First-principles data

InGaZnO4 in a low-density amorphous state at 5.24 g/cm³, In atom (bonded to 5 O; 3.92 Å from the defect) at an O vacancy (charge +2; the missing O was bonded to 2 Ga and 1 Zn; nearest metals Zn at 2.3 Å, Ga at 2.5 Å, Ga at 2.7 Å, In at 3.3 Å and Ga at 3.8 Å)
functional: r2SCAN
remark: not checked against measurements; a learned potential made the glass; includes a lasting rearrangement of the glass; without the cell's charged background, about 0.2 eV higher per unit of positive charge; with the core hole its sign may differ
initial-state In 1s core-level shift (CLS) from the mean In binding energy in the defect-free film: 0.15 eV
initial-state contribution to the In 1s binding energy shift, referenced to the same atom with no defect present: -0.19 eV

gas-phase dissociative electron attachment e⁻ + GeH2Ph → GeHPh + H⁻
functional: CCSD(T)//ωB97X-D3(BJ)
remark: not checked against measurements
minimum energy thermochemically required for the reaction at 0 K: 1.57 eV

clean (0001) facet of Ru, reaction HfCp(NMe2)3 → C11H22HfN3* + H* (by C-H scission; HfCp(NMe2)3 = (cyclopentadienyl)tris(dimethylamido)hafnium) at a full inhibitor layer of CF3COOH (bound by CF3COOH → C2O2F3* + ½ H2; 6.3 per nm²), less one molecule per cell,, 1.57 nm² cell
functional: rev-vdW-DF2//r2SCAN+rVV10
remark: not checked against measurements; the adsorbed precursor is ionized, so this holds only at about one per cell
barrier height measured from the adsorbed state: 1.91 eV

amorphous indium zinc oxide (1:2 In:Zn) with one O replaced by F, mean over sites, Fermi level at the conduction band minimum, against ½F2 and ½O2
functional: r2SCAN
remark: a learned potential made the glass; not checked against measurements; some sites trap no further electrons
formation energy at charge +1: -1.45 eV

AlH2* → AlH* + H* on the Al-terminated RuAl(100) surface
functional: harmonic transition-state theory on RPBE//rev-vdW-DF2
200 °C forward rate constant, log10(k/s⁻¹): 4.0
300 °C forward rate constant, log10(k/s⁻¹): 5.6
400 °C forward rate constant, log10(k/s⁻¹): 6.7
log10 k_b (s⁻¹ per site, unit coverages) at 300 °C: 8.7

gaseous NbF2Cl, name: chlorodifluoroniobium
functional: binary-encounter-Bethe (BEB) theory on Hartree-Fock orbitals with an ωB97M-V threshold
remark: not checked against measurements; Hartree-Fock's electronic state may differ from DFT's
electron-impact TICS at 70 eV: 8.72 Å²
electron-impact TICS at 100 eV: 8.82 Å²
electron-impact TICS at 200 eV: 7.47 Å²
electron-impact TICS at 500 eV: 4.65 Å²
electron-impact TICS at 1000 eV: 2.89 Å²

cubic Rh in Fm-3m, isolated 0.67 nm thick (110) slab, 5 atomic layers, with 9.8 H atoms/nm² adsorbed in an ordered layer on the top face, 300 K, current along [1-10]
functional: r2SCAN
remark: not checked against measurements; magnetic here, unlike the bulk, perhaps spuriously; functionals differ widely on its moments
G_ball/W (ΔE_F = -0.2 eV): 13.2 G₀/nm
G_ball/W (ΔE_F = -0.1 eV): 13.0 G₀/nm
G_ball/W (ΔE_F = +0.1 eV): 13.2 G₀/nm
G_ball/W (ΔE_F = +0.2 eV): 13.7 G₀/nm

Br substituting for one Pd atom at a depth of 2.3 Å in Pd(111)
functional: r2SCAN+rVV10 on rescaled rev-vdW-DF2 geometries
remark: the same calculation in rev-vdW-DF2 missed its lab check on pure metals
E_f(Br_Pd) vs. HBr(g) − 0.5 H2(g) and solid Pd: 1.58 eV
energy of the impurity at this site relative to the same kind of site 4.5 Å deep (negative means more stable here): -0.02 eV

free-standing (001) slab of antipolar orthorhombic (Pbca) Hf0.5Zr0.5O2 with 6 cation layers, indexed on a 10.0 × 5.2 × 5.1 Å cell, Hf and Zr in alternate planes, with 5 H2O taken up on each face per 53 Å² cell
functional: r2SCAN+rVV10
remark: not checked against measurements; some molecules are loosely bound and turn easily; sensitive to the arrangement of H; the k-mesh can miss a band edge
electron affinity (EA) based on the bulk conduction band edge, averaged over the top and bottom surfaces: 2.00 eV

the intermediate in the aqueous cleavage of the Ga-P bond of Ga(OH)2(H2O)-PH2 (a cluster model of GaP) by water, 2 further explicit waters, in pure water, hydrolysis; at this point: with the bond whole and no new group other than water on the metal
functional: ωB97M-V/SMD//B3LYP-D4
Wiberg bond order between the central Ga and the leaving P: 0.64
q_IAO(central Ga): 1.22 e
leaving-phosphorus IAO charge: 0.30 e

tantalum (110) surface with a quarter of its top-layer atoms replaced by cobalt
functional: r2SCAN+rVV10
remark: the slab's magnetism may be an artefact; the added element's arrangement is assumed
vacuum work function: 4.5 eV

substitutional As at the Si site 0.6 Å below the Co/Si-terminated CoSi(100) surface
functional: rev-vdW-DF2
remark: this method missed its lab check on pure metals; the clean slab may be magnetic
substitutional impurity formation energy (μ_As set by gaseous AsH3 minus 3/2 H2, μ_Si by bulk solid Si): -0.27 eV